Computed values

TPSS gives Sn-site Ti (Ti_Sn) in δ-AuSn (dopant: Ti, 12.5%) a density of states within about 0.4 eV of the Fermi energy of 0.536 states/eV per atom.
r2SCAN+D3(BJ) predicts that Zn4TeSe3 (space group R-3m, #166) has a volume per atom of 24 Å³ per atom.
HSEsol gives intermetallic CoPtNi2 (space group P4mm, #99) a density of states within about 0.2 eV of the Fermi energy of 0.451 states/eV per atom, a DOS spin polarization near E_F of -50.22 % and a max. atomic spin moment m_s of 2.184 μB.
vdW-DF-C09 gives the intermetallic Zr3Zn4In2(010) surface (space group C2/m, #12) (thickness t = 8.8 Å) a density of states within about 0.2 eV of the Fermi energy of 0.791 states/eV per atom.
HSE03 predicts that Nb3W (space group R-3m) has a density of states within about 0.4 eV of the Fermi energy of 1.001 states/eV per atom.
GGA-PBEsol gives intermetallic VCo8 (space group I4/mmm, #139) (remark: doubtful) a density of states within about 0.2 eV of the Fermi energy of 1.196 states/eV per atom, a DOS spin polarization near E_F of -56.44 %, a shear modulus (VRH average) of 120.5 GPa, a VRH Young's modulus of 309.0 GPa, an elastic stiffness constant C11 of 428.2 GPa and an elastic stiffness constant C12 of 90.05 GPa.
PBEsol+D3(BJ) gives Ga4Al2PAs5 (space group R3, #146) a calculated largest E_g near the Fermi energy of 0.917 eV and a calculated ε(lowest unoccupied) − ε(highest occupied) of 0.917 eV.
HSEsol gives a (10-11)-oriented surface of YLuO3 (yttrium lutetium oxide) (space group R-3, #148) (thickness t = 9.3 Å) a calculated smallest valence-to-conduction band gap at the same k-point of 4.357 eV.